r2SCAN gives the In2NTi6 (001) surface [I4/mmm] (Ti4N-terminated, with Ti beneath) a WF of 3.8 eV.